Task: estimate the G₀W₀@r²SCAN result for cubic perovskite KTaO3.
Answer: electron Fermi-surface complexity factor from one-shot GW 2.1, smallest principal electron effective mass (G₀W₀) 0.47 m_e, G₀W₀ conduction-band effective mass in the heavy-mass direction 0.47 m_e, assured n-type complexity factor calculated with G0W0 2.1 and assured DOS mass md* for electrons from G₀W₀ 0.76 m_e